Computed values

HfO2 (polar orthorhombic Pca2₁) doped with Ca on 3.12% of the cation sublattice and charge-balanced by vacancies on 1.56% of O sites, film constrained in plane to the (111) net of the polar phase, biaxially strained by +3%, own lowest-energy orientation, alloy modeled by one Hf31CaO63 SQS by LDA (remark: not checked against measurements) => smallest pseudocubic lattice constant 5.046 Å, intermediate axis length of the pseudocubic unit cell 5.060 Å, longest pseudocubic lattice constant 5.243 Å